Calculated properties

Sn2BaBr6 (space group P21/c) by HSE06+D3 => net magnetization 0.00 μB/atom